DFT results

formula, space group, system, theory, remark, phonon thermal conductivity at 300 K with the defect's mass mismatch but unchanged force constants [W m-1 K-1]
3C-SiC, F-43m, "B on Si's site, charge -1, no free-carrier scattering, 1e20 defects/cm³", r2SCAN + T-matrix and Boltzmann transport, this method missed its lab check on dopants that give free carriers, 426